Computed values

[LAK on r2SCAN geometries] amorphous In-Zn oxide (In:Zn = 1:5), O atom (bonded to 2 In and 2 Zn; 3.40 Å from the defect) at an O vacancy holding one H (charge -1; as H on metal; the missing O was bonded to 1 In and 3 Zn; nearest metals Zn at 1.6 Å, Zn at 1.9 Å, In at 2.1 Å, Zn at 2.5 Å and Zn at 3.1 Å) (remark: such values missed their lab check; a learned potential made the glass; it may ionize in a larger cell; metals trap two of the electrons, and in HSE06 such forms are almost never as stable as charge +1; the sign means little, as η is near 1): ¹⁷O quadrupole coupling constant (C_Q) = -2.47 MHz
[optB88-vdW//rev-vdW-DF2] adsorbed Rh(acac)3 → adsorbed Rh(CH3C(O)CHC(CH2)O)(acac)2 + adsorbed H on Rh(211) pre-covered by H at 10.1 nm⁻², 1.78 nm² cell, acac: acetylacetonate (remark: the same calculation in rev-vdW-DF2 missed its lab check on clean surfaces' barriers): forward barrier E_a,fwd, referenced to the adsorbed reactant = 0.71 eV, ΔΔE_TS (covered − clean, each vs. gas phase) = 0.89 eV
[r2SCAN] a-In-Zn-O (cation ratio In:Zn = 1:2), O atom (bonded to 2 In and 2 Zn; 2.71 Å from the defect) at an O vacancy with one H 4.2 Å away (charge -1; as H on metal; the missing O was bonded to 2 In and 2 Zn; the metals nearest to the vacant site are In at 1.6 Å, Zn at 2.0 Å, Zn at 2.5 Å, In at 3.1 Å and Zn at 3.3 Å) (remark: not checked against measurements; a learned potential made the glass; it may ionize in a larger cell; metals trap two of the electrons, and in HSE06 such forms are almost never as stable as charge +1; without the cell's charged background, about 0.2 eV higher per unit of positive charge; with the core hole its sign may differ): initial-state O 1s core-level binding energy shift relative to the O average in the defect-free film = 0.45 eV, initial-state chemical shift of the O 1s XPS binding energy from the same atom's defect-free value = 0.13 eV
[r2SCAN] amorphous Ga2O3, Ga atom (bonded to 4 O; 3.73 Å from the defect) at interstitial H (charge -1; as a hydroxyl; nearest metals Ga at 2.4 Å, Ga at 2.4 Å, Ga at 2.9 Å, Ga at 3.3 Å and Ga at 3.4 Å) (remark: such values missed their lab check; a learned potential made the glass; metals trap two of the electrons; includes a lasting rearrangement of the glass): ⁷¹Ga quadrupole coupling C_Q (eQV_zz/h) = -8.1 MHz, η_Q = 0.55
[PBEsol] polar orthorhombic (Pca21) HfO2 with Ba on 3.12% of the cation sites and Mo on 3.12% of the cation sites, stress-free, one quasi-random Hf30BaMoO64 cell, single domain, axis 1 the long one and 3 along the polarization as counted from fluorite (remark: not checked against measurements; functionals disagree widely): d33,f of a substrate-clamped film along the c axis = -4.60 pm/V
[HSE06 on r2SCAN geometries] amorphous In-Ga-Zn oxide (In:Ga:Zn = 2:1:2), O atom (bonded to 1 In, 1 Ga and 2 Zn; to 1 Ga and 2 Zn without the defect; 3.21 Å from the defect) at an O vacancy holding one H (charge +1; as H on metal; the missing O was bonded to 1 In and 3 Zn; nearest metals Zn at 1.9 Å, Zn at 2.3 Å, Zn at 2.5 Å, In at 2.8 Å and Zn at 3.8 Å) (remark: such values missed their lab check; a learned potential made the glass): ¹⁷O quadrupole coupling constant (C_Q) = 2.78 MHz
[PBEsol on HSE06 geometries] α-quartz SiO2 (No. 154), Ga_Si-Li_i, charge -1, spin 1/2, about C1 symmetry, nucleus: O with 1 Si at 1.57 Å and 1 Ga at 1.88 Å, 1.88 Å from the atom with the most spin (remark: this charge is never the stable one; the sign means little, as η is near 1): eQV_zz/h at the ¹⁷O nucleus = -3.08 MHz
[rev-vdW-DF2 on r2SCAN+rVV10 geometries] a-InGaZnO4, reaction Zn-O + NH3 → Zn-NH2 + H-O of one molecule with one Zn-O bond, one typical scissile bond of 1.97 Å, first coordination shell of the attacked Zn: 5 O, of the leaving O: 1 Zn, 3 In at 92°, 115° and 139° from the bond (remark: the same calculation in r2SCAN+rVV10 missed its lab check on reaction energies; a learned potential made the glass; other bonds change too; the search is unsure in glasses with a metal; the attacked bond doesn't fully break): reaction energy relative to the gas-phase molecule and the pristine glass (negative = exothermic) = 1.61 eV